## La4RhZn3 [Pmm2]
PET-MAD-S 1.6 (machine-learned potential) results
remark: doubtful: it relaxed to a cell whose proportions differ from the given one's by over 8%
G_VRH: 9.36 GPa
E_Hill: 26.26 GPa
isotropic Poisson ratio (VRH): 0.403
longitudinal wave speed cL in a polycrystal: 2.913 km/s
shear sound speed (polycrystalline): 1.173 km/s
Debye temperature from elastic constants: 133.4 K

## PtSbSe [Pmn2_1]
PET-OMAD-S (machine-learned potential) results
G_VRH: 24.04 GPa
E_Hill: 66.81 GPa
energy relative to the P213 phase: 27.98 meV/atom
isotropic Poisson ratio (VRH): 0.389
longitudinal wave speed cL in a polycrystal: 3.657 km/s
shear sound speed (polycrystalline): 1.557 km/s

## CoPtNi2Si4 [Pm]
GFN1-xTB (tight binding) results
remark: doubtful: it relaxed to a cell whose proportions differ from the given one's by over 8%
G_VRH: 44.53 GPa
E_Hill: 118.8 GPa
isotropic Poisson ratio (VRH): 0.334
longitudinal wave speed cL in a polycrystal: 4.981 km/s
shear sound speed (polycrystalline): 2.486 km/s
Debye temperature from elastic constants: 345.1 K

## CrPd2Cu6 [C2/m]
MACE-MPA-0 (machine-learned potential) results
G_VRH: 47.93 GPa
E_Hill: 128.6 GPa
isotropic Poisson ratio (VRH): 0.342
longitudinal wave speed cL in a polycrystal: 4.694 km/s
shear sound speed (polycrystalline): 2.300 km/s
Debye temperature from elastic constants: 325.8 K

## CeNiPb [P6_3/mmc]
PET-OMat-S (machine-learned potential) results
G_VRH: 20.13 GPa
E_Hill: 55.29 GPa
C11: 115.3 GPa
C12: 96.55 GPa
C13: 55.48 GPa
C33: 68.46 GPa

## BaMnAl6 [P4/mmm]
MACE-MPA-0 (machine-learned potential) results
G_VRH: 32.73 GPa
E_Hill: 84.07 GPa
C11: 115.4 GPa
C12: 25.85 GPa
C13: 45.77 GPa
C33: 122.2 GPa

## ZrIr7 [Fm-3m]
PET-OMat-S (machine-learned potential) results
G_VRH: 177.7 GPa
E_Hill: 443.2 GPa
C11: 467.2 GPa
C12: 204.4 GPa
C44: 217.6 GPa
isotropic Poisson ratio (VRH): 0.247

## Sc2AuIn3 [P3m1]
PET-MAD-S 1.6 (machine-learned potential) results
G_VRH: 36.85 GPa
E_Hill: 94.02 GPa
C11: 141.4 GPa
C12: 83.72 GPa
C13: 30.21 GPa
C33: 93.24 GPa

## LaCN2F [Cmcm]
GGA-PBEsol results
G_VRH: 40.85 GPa
E_Hill: 108.6 GPa
isotropic Poisson ratio (VRH): 0.329
longitudinal wave speed cL in a polycrystal: 5.612 km/s
shear sound speed (polycrystalline): 2.832 km/s

## NdAuAl [P-62m]
PET-OMat-S (machine-learned potential) results
G_VRH: 29.80 GPa
E_Hill: 79.61 GPa
C11: 108.9 GPa
C12: 51.96 GPa
C13: 75.36 GPa
C33: 112.6 GPa

## MgSiB4 [P6/mmm]
PET-MAD-S 1.6 (machine-learned potential) results
G_VRH: 132.9 GPa
E_Hill: 314.8 GPa
C11: 500.9 GPa
C12: 102.6 GPa
C13: 17.58 GPa
C33: 294.5 GPa

## K4RuO4 [C2/m]
MACE-MPA-0 (machine-learned potential) results
G_VRH: 14.39 GPa
E_Hill: 37.41 GPa
isotropic Poisson ratio (VRH): 0.300
longitudinal wave speed cL in a polycrystal: 4.107 km/s
shear sound speed (polycrystalline): 2.197 km/s
Debye temperature from elastic constants: 269.6 K

## pyrochlore Pb2Ta2O7 [Fd-3m]
GGA-PBEsol results
G_VRH: 88.10 GPa
E_Hill: 224.8 GPa
C11: 263.1 GPa
C12: 118.9 GPa
C44: 100.7 GPa

## CoPtTi2Si4 [Pm]
MACE-MPA-0 (machine-learned potential) results
remark: doubtful: it relaxed to a cell whose proportions differ from the given one's by over 8%
G_VRH: 48.98 GPa
E_Hill: 130.0 GPa
isotropic Poisson ratio (VRH): 0.327
longitudinal wave speed cL in a polycrystal: 5.352 km/s
shear sound speed (polycrystalline): 2.713 km/s
Debye temperature from elastic constants: 372.0 K

## LiVTe2 [P6_3/mmc], in the unit cell of LiNbTe2
PET-MAD-S 1.6 (machine-learned potential) results
G_VRH: 29.48 GPa
E_Hill: 70.37 GPa
C11: 93.46 GPa
C12: 16.08 GPa
C13: 18.84 GPa
C33: 57.34 GPa

## Cs4Ag2AsSb [Amm2]
PET-OMat-S (machine-learned potential) results
G_VRH: 4.74 GPa
E_Hill: 12.77 GPa
isotropic Poisson ratio (VRH): 0.347
longitudinal wave speed cL in a polycrystal: 2.070 km/s
shear sound speed (polycrystalline): 1.001 km/s
Debye temperature from elastic constants: 96.79 K